r2SCAN run on Fe6SnGe in P-6m2 finished: volume per atom = 13 Å3/atom
r2SCAN run on CsLaRu4As4 in P4mm finished: volume per atom = 22 Å3/atom
r2SCAN run on Li2ScHfN3 in P21/c finished: crystallographic density Dx = 6.42 g/cm^3, energy relative to competing phases = 2 meV atom⁻¹, crystal binding energy relative to isolated atoms = 5.58 eV per atom
r2SCAN run on Sr3LaTa3O11(O2) in P1 finished: G-modulus = 62 GPa, modulus of elasticity = 161 GPa
r2SCAN run on Ni2CuAl3 in P-3m1, neutral Cu vacancy defect (Vac_Cu), copper chemical potential at its upper limit finished: energy of formation = 0.2 eV
r2SCAN run on Hf23Sn12 in P-62m, spin-paired calculation finished: crystallographic density Dx = 12.09 g/cm^3, crystal binding energy relative to isolated atoms = 5.60 eV per atom, density of states at the Fermi level = 0.572 per eV per atom
r2SCAN run on Ac3GeS2 in Pmma, (010)-oriented surface finished: surface energy = 0.6 J/m²
r2SCAN run on SiB2N3 in P-6 finished: crystallographic density Dx = 2.43 g/cm^3, energy relative to competing phases = 103 meV atom⁻¹, crystal binding energy relative to isolated atoms = 6.43 eV per atom
r2SCAN run on tau-boride Ta2Ni21B6 finished: net magnetic moment μ = 0.0 μB/atom
r2SCAN run on HfCoSi in Pnma finished: formation energy = -0.8 eV per atom
r2SCAN run on VCoSb in Pmm2 finished: net magnetic moment μ = 0.3 μB/atom [observed: VCoSb (C1b, F-43m): saturation moment per atom 0.06 μB (annealed at 850 C, weak itinerant ferromagnet, static magnetization)]
r2SCAN run on Ta2V3Si in P63/mmc, dilute Cu solute finished: copper heat of solution = 0.01 eV, enthalpy of solution of Cu at saturation = 0.05 eV, misfit volume of Cu = -0.7 Å3, excess of the dissolution enthalpy at saturation over its element-referenced value = 0.04 eV
r2SCAN run on TaNb2SnC2 in P63/mmc, (10-10)-oriented surface finished: surface energy = 1.7 J/m²
r2SCAN run on Ta4Nb3WSi16 in P222 finished: crystallographic density Dx = 7.82 g/cm^3, energy relative to competing phases = 47 meV atom⁻¹, density of states at the Fermi level = 0.24 per eV per atom
HSE06 run on Zn2GaO3F in P41 finished: calculated minimum direct band gap = 3.58 eV
G0W0@r2SCAN run on Li3PO4 in I-42m finished: quasi-particle gap from single-shot GW = 9.83 eV [observed: Li3PO4 (γ, Pnma): band gap 8.0 eV (single crystal)]
r2SCAN run on SnGe3W4O16 in R3 finished: net magnetic moment μ = 0.0 μB/atom
r2SCAN run on NaCa2Nd5Al4O16 in Pmm2 finished: formation energy = -3.4 eV per atom
HSE06 run on MgMo3Se4 in P1 finished: calculated band gap = 1.8 eV
r2SCAN+rVV10 run on K2Ti2O5 in C2/m finished: volume per atom = 15 Å3/atom
r2SCAN+rVV10 run on Be2GeTe4 in I-4, (112) surface finished: surface energy = 0.5 J/m²
r2SCAN+rVV10 run on Mn2WSi in Fm-3m finished: formation energy = -0.2 eV per atom
r2SCAN+U run on Mg2WO6 in C2/c finished: calculated band gap = 1.4 eV
HSE06 run on Lu2GeO5 in Pnnm finished: formation energy = -3.0 eV per atom